Computed values

- clean W(110), tetrakis(dimethylamido)hafnium adsorbed on a full inhibitor layer of C6H6 (bound by C6H6 → C6H5* + ½ H2; 2.7 per nm²), 1.48 nm² surface unit cell: transition-state theory on optB88-vdW//r2SCAN+rVV10 (remark: not checked against measurements; with estimated vibrations) Arrhenius E_a for molecular desorption at 250 °C 0.97 eV, log10(k_des/s⁻¹) for molecular desorption at 150 °C 7.5, log10(k_des/s⁻¹) for molecular desorption at 250 °C 9.8, log10(k_des/s⁻¹) for molecular desorption at 350 °C 11.2
- clean TiN (100) facet, tricarbonyl(trimethylenemethane)ruthenium adsorbed on a full inhibitor layer of pyrrole (bound by pyrrole → C4H4N* + ½ H2; 3.9 per nm²), 1.78 nm² surface unit cell: transition-state theory on r2SCAN+rVV10 (remark: not checked against measurements; with estimated vibrations) Arrhenius E_a for molecular desorption at 250 °C 1.05 eV, log10 of the frequency factor for molecular desorption in s⁻¹ at 250 °C 19.3, log10(k_des/s⁻¹) for molecular desorption at 150 °C 6.8, log10(k_des/s⁻¹) for molecular desorption at 250 °C 9.2, log10(k_des/s⁻¹) for molecular desorption at 350 °C 10.8
- clean Ru(0001), RuO4 adsorbed on a full inhibitor layer of 1,3-dimethylimidazol-2-ylidene (bound by IMe → C5H7N2* + ½ H2; 3.8 per nm²), less one molecule per cell,, 1.57 nm² surface unit cell: transition-state theory on r2SCAN+rVV10 (remark: not checked against measurements; with estimated vibrations) Arrhenius E_a for molecular desorption at 250 °C 4.91 eV, log10 of the frequency factor for molecular desorption in s⁻¹ at 250 °C 17.7, log10(k_des/s⁻¹) for molecular desorption at 150 °C -40.8, log10(k_des/s⁻¹) for molecular desorption at 250 °C -29.6, log10(k_des/s⁻¹) for molecular desorption at 350 °C -22.0
- amorphous SiO2 with 4.1 OH/nm², TiCl4 adsorbed on a full inhibitor layer of acetic acid (bound by AcOH + OH* → C2H3O2* + H2O; 3.4 per nm²), less one molecule per cell,, 1.45 nm² surface unit cell: transition-state theory on rev-vdW-DF2//r2SCAN+rVV10 (remark: not checked against measurements; one patch of a glass that a learned potential made; the slab has a lower form; with estimated vibrations) Arrhenius E_a for molecular desorption at 250 °C 0.69 eV, log10(k_des/s⁻¹) for molecular desorption at 150 °C 8.7, log10(k_des/s⁻¹) for molecular desorption at 250 °C 10.3, log10(k_des/s⁻¹) for molecular desorption at 350 °C 11.3
- amorphous Si3N4 film surface with NH2 and NH site densities of 4.3 and 4.3 nm⁻², respectively, (cyclopentadienyl)trimethoxohafnium adsorbed, 1.16 nm² surface unit cell: transition-state theory on optB88-vdW//r2SCAN+rVV10 (remark: not checked against measurements; one patch of a glass that a learned potential made; the slab has a lower form) Arrhenius E_a for molecular desorption at 250 °C 1.18 eV, log10(k_des/s⁻¹) for molecular desorption at 150 °C 8.5, log10(k_des/s⁻¹) for molecular desorption at 250 °C 11.2, log10(k_des/s⁻¹) for molecular desorption at 350 °C 13.0
- hydroxylated hexagonal La2O3(0001), with 10.0 OH per nm², (dimethylamino)trimethylsilane adsorbed, 1.20 nm² cell: transition-state theory on rev-vdW-DF2//r2SCAN+rVV10 (remark: not checked against measurements; the slab has a lower form; the surface has many forms, and lower ones may exist) Arrhenius E_a for molecular desorption at 250 °C 0.56 eV, log10(k_des/s⁻¹) for molecular desorption at 150 °C 11.3, log10(k_des/s⁻¹) for molecular desorption at 250 °C 12.6
- amorphous HfO2 with 6.7 OH/nm², (cyclopentadienyl)tris(dimethylamido)hafnium adsorbed on a full inhibitor layer of iodoethane (bound by EtI → C2H5* + I*; 1.7 per nm²), less one molecule per cell,, 1.19 nm² surface unit cell: transition-state theory on ωB97M-V//r2SCAN+rVV10 (remark: not checked against measurements; one patch of a glass that a learned potential made; with estimated vibrations) Arrhenius E_a for molecular desorption at 250 °C 1.41 eV, log10(k_des/s⁻¹) for molecular desorption at 150 °C 2.3, log10(k_des/s⁻¹) for molecular desorption at 250 °C 5.5, log10(k_des/s⁻¹) for molecular desorption at 350 °C 7.7
- clean C54-TiSi2(001), tricarbonyl(trimethylenemethane)ruthenium adsorbed on a full inhibitor layer of bis(dimethylamino)dimethylsilane (bound by SiMe2(NMe2)2 → SiC4H12N* + C2H6N*; 1.3 per nm²), 1.57 nm² surface unit cell: transition-state theory on r2SCAN+rVV10 (remark: not checked against measurements; the slab has a lower form; with estimated vibrations) Arrhenius E_a for molecular desorption at 250 °C 1.11 eV, log10 of the frequency factor for molecular desorption in s⁻¹ at 250 °C 19.2, log10(k_des/s⁻¹) for molecular desorption at 150 °C 5.9, log10(k_des/s⁻¹) for molecular desorption at 250 °C 8.5, log10(k_des/s⁻¹) for molecular desorption at 350 °C 10.2
- clean Cu(111), RuO4 adsorbed on a full inhibitor layer of acetylacetone (enol) (bound by Hacac → C5H7O2* + ½ H2; 2.7 per nm²), less one molecule per cell,, 1.48 nm² surface unit cell: transition-state theory on r2SCAN+rVV10 (remark: not checked against measurements; the inhibitors move aside, over an unknown barrier; with estimated vibrations) Arrhenius E_a for molecular desorption at 250 °C 4.03 eV, log10 of the frequency factor for molecular desorption in s⁻¹ at 250 °C 17.0, log10(k_des/s⁻¹) for molecular desorption at 150 °C -31.0, log10(k_des/s⁻¹) for molecular desorption at 250 °C -21.8, log10(k_des/s⁻¹) for molecular desorption at 350 °C -15.6
- clean Pt(111), MoF6 adsorbed, 1.07 nm² surface unit cell: transition-state theory on optB88-vdW//r2SCAN+rVV10 (remark: not checked against measurements; a structure isn't fully relaxed; its electronic state is in doubt) Arrhenius E_a for molecular desorption at 250 °C 0.43 eV, log10(k_des/s⁻¹) for molecular desorption at 150 °C 9.9, log10(k_des/s⁻¹) for molecular desorption at 250 °C 10.9, log10(k_des/s⁻¹) for molecular desorption at 350 °C 11.5, log10(k_des/s⁻¹) for molecular desorption at 450 °C 12.0
- hydroxylated m-ZrO2(-111) with 4.5 × 10¹⁴ bridging OH/cm², tricarbonyl(trimethylenemethane)ruthenium adsorbed on a full inhibitor layer of butanal (bound by butanal + H* → C4H9O*; 3.0 per nm²), less one molecule per cell,, 1.33 nm² surface unit cell: transition-state theory on rev-vdW-DF2//r2SCAN+rVV10 (remark: not checked against measurements; with estimated vibrations) Arrhenius E_a for molecular desorption at 250 °C 0.74 eV, log10(k_des/s⁻¹) for molecular desorption at 150 °C 9.5, log10(k_des/s⁻¹) for molecular desorption at 250 °C 11.2, log10(k_des/s⁻¹) for molecular desorption at 350 °C 12.3
- clean Co(0001), butanethiol adsorbed, 0.84 nm² surface unit cell: transition-state theory on rev-vdW-DF2//r2SCAN+rVV10 (remark: this method missed its lab check on desorption) Arrhenius E_a for molecular desorption at 250 °C 1.32 eV, log10(k_des/s⁻¹) for molecular desorption at 150 °C 2.2, log10(k_des/s⁻¹) for molecular desorption at 250 °C 5.2, log10(k_des/s⁻¹) for molecular desorption at 350 °C 7.3, log10(k_des/s⁻¹) for molecular desorption at 450 °C 8.7
- amorphous Ta2O5 with 4.7 OH/nm², MoOF4 adsorbed, 1.27 nm² surface unit cell: transition-state theory on r2SCAN+rVV10 (remark: not checked against measurements; includes a surface proton's move; one patch of a glass that a learned potential made; the slab has a lower form) Arrhenius E_a for molecular desorption at 250 °C 1.70 eV, log10 of the frequency factor for molecular desorption in s⁻¹ at 250 °C 18.3, log10(k_des/s⁻¹) for molecular desorption at 150 °C -2.0, log10(k_des/s⁻¹) for molecular desorption at 250 °C 1.9, log10(k_des/s⁻¹) for molecular desorption at 350 °C 4.5, log10(k_des/s⁻¹) for molecular desorption at 450 °C 6.4
- amorphous TiO2 with 4.1 OH/nm², HfCl4 adsorbed on a full inhibitor layer of acetylacetone (enol) (bound by Hacac + OH* → C5H7O2* + H2O; 2.0 per nm²), less one molecule per cell,, 1.46 nm² surface unit cell: transition-state theory on r2SCAN+rVV10 (remark: not checked against measurements; a better pose may have been missed; one patch of a glass that a learned potential made; with estimated vibrations) Arrhenius E_a for molecular desorption at 250 °C 1.69 eV, log10 of the frequency factor for molecular desorption in s⁻¹ at 250 °C 18.0, log10(k_des/s⁻¹) for molecular desorption at 150 °C -2.1, log10(k_des/s⁻¹) for molecular desorption at 250 °C 1.7, log10(k_des/s⁻¹) for molecular desorption at 350 °C 4.3
- amorphous Al2O3 with 7.2 OH/nm², tricarbonyl(cycloheptatriene)molybdenum adsorbed on a full inhibitor layer of bis(dimethylamino)dimethylsilane (bound by SiMe2(NMe2)2 + H* → SiC4H12N* + C2H7N; 1.8 per nm²), less one molecule per cell,, 1.11 nm² surface unit cell: transition-state theory on ωB97M-V//r2SCAN+rVV10 (remark: not checked against measurements; one patch of a glass that a learned potential made; the slab has a lower form; with estimated vibrations) Arrhenius E_a for molecular desorption at 250 °C 1.05 eV, log10(k_des/s⁻¹) for molecular desorption at 150 °C 6.7, log10(k_des/s⁻¹) for molecular desorption at 250 °C 9.1, log10(k_des/s⁻¹) for molecular desorption at 350 °C 10.7
- bare Mo(110), bis(cyclopentadienyl)dihydridomolybdenum adsorbed on a full inhibitor layer of aniline (bound by aniline → C6H6N* + ½ H2; 2.6 per nm²), less one molecule per cell,, 1.54 nm² cell: transition-state theory on optB88-vdW//r2SCAN+rVV10 (remark: not checked against measurements; with estimated vibrations) Arrhenius E_a for molecular desorption at 250 °C 2.25 eV, log10(k_des/s⁻¹) for molecular desorption at 150 °C -8.4, log10(k_des/s⁻¹) for molecular desorption at 250 °C -3.2, log10(k_des/s⁻¹) for molecular desorption at 350 °C 0.2
- OH-terminated a-MoO3 (4.1 OH/nm²) as a model for molybdenum native oxide, HfCl4 adsorbed on a full inhibitor layer of aniline (bound by aniline + OH* → C6H6N* + H2O; 2.7 per nm²), 1.46 nm² surface unit cell: transition-state theory on HSE06-D3(BJ)//r2SCAN+rVV10 (remark: not checked against measurements; one patch of a glass that a learned potential made; with estimated vibrations) Arrhenius E_a for molecular desorption at 250 °C 1.36 eV, log10(k_des/s⁻¹) for molecular desorption at 150 °C 1.6, log10(k_des/s⁻¹) for molecular desorption at 250 °C 4.7, log10(k_des/s⁻¹) for molecular desorption at 350 °C 6.8
- Cu2O(100) model of the Cu native oxide, with 5.6 bridging OH sites per nm², tetrakis(dimethylamido)hafnium adsorbed on a full inhibitor layer of aniline (bound by aniline + OH* → C6H6N* + H2O; 4.2 per nm²), less one molecule per cell,, 1.43 nm² surface unit cell: transition-state theory on r2SCAN+rVV10 (remark: not checked against measurements; with estimated vibrations) Arrhenius E_a for molecular desorption at 250 °C 0.81 eV, log10 of the frequency factor for molecular desorption in s⁻¹ at 250 °C 19.1, log10(k_des/s⁻¹) for molecular desorption at 150 °C 9.4, log10(k_des/s⁻¹) for molecular desorption at 250 °C 11.3, log10(k_des/s⁻¹) for molecular desorption at 350 °C 12.5
- Si(100)-(2×1), with one H on each dimer atom, tetrakis(dimethylamido)hafnium adsorbed on a full inhibitor layer of butylphosphonic acid (bound by BuPO3H2 + H* → PC4H10O3* + H2; 5.1 per nm²), 1.18 nm² cell: transition-state theory on HSE06-D3(BJ)//r2SCAN+rVV10 (remark: not checked against measurements; with estimated vibrations) Arrhenius E_a for molecular desorption at 250 °C 0.66 eV, log10(k_des/s⁻¹) for molecular desorption at 150 °C 11.2, log10(k_des/s⁻¹) for molecular desorption at 250 °C 12.7
- W native oxide, modeled as a-WO3 with 4.1 OH/nm², tricarbonyl(trimethylenemethane)ruthenium adsorbed, 1.46 nm² surface unit cell: transition-state theory on HSE06-D3(BJ)//r2SCAN+rVV10 (remark: not checked against measurements; one patch of a glass that a learned potential made) Arrhenius E_a for molecular desorption at 250 °C 0.52 eV, log10(k_des/s⁻¹) for molecular desorption at 150 °C 10.9, log10(k_des/s⁻¹) for molecular desorption at 250 °C 12.1, log10(k_des/s⁻¹) for molecular desorption at 350 °C 12.9